## gaseous SiHFBr2⁺, doublet, cation of: dibromofluorosilane
ωB97X-D3(BJ) results
maximum bond angle θ(Br-Si-H): 116 deg
angle F-Si-H: 115 deg

## gaseous SiHBr2I⁺, doublet, cation of: dibromoiodosilane
ωB97X-D3(BJ) results
maximum bond angle θ(Br-Si-H): 117 deg
smallest angle between Si–Br and Si–I bonds at the same Si atom: 82 deg
maximum bond angle θ(Br-Si-I): 114 deg
angle H-Si-I: 110 deg